Ca2Ag5 (Ibam) / DFT (r2SCAN) / Im ε_inter at ħω = 0.5 eV 136 / Im ε_inter at ħω = 0.75 eV 57 / Im ε_inter at ħω = 1 eV 37 / Im ε_inter at ħω = 1.25 eV 19 / Im ε_inter at ħω = 1.5 eV 11 / Im ε_inter at ħω = 2 eV 6.5
FeMnCrGe (F-43m) / DFT (r2SCAN) / Im ε_inter at ħω = 0.5 eV 24 / Im ε_inter at ħω = 0.75 eV 12 / Im ε_inter at ħω = 1 eV 9.9 / Im ε_inter at ħω = 1.25 eV 7.5 / Im ε_inter at ħω = 1.5 eV 13 / Im ε_inter at ħω = 2 eV 16
Y6As3P2S (C2/m) / DFT (r2SCAN) / Im ε_inter at ħω = 0.5 eV 0.70 / Im ε_inter at ħω = 0.75 eV 0.24 / Im ε_inter at ħω = 1 eV 0.22 / Im ε_inter at ħω = 1.25 eV 0.26 / Im ε_inter at ħω = 1.5 eV 2.1 / Im ε_inter at ħω = 2 eV 7.3
Zr3Ga5 (Cmcm) / DFT (r2SCAN) / Im ε_inter at ħω = 3 eV 18 / Im ε_inter at ħω = 5 eV 13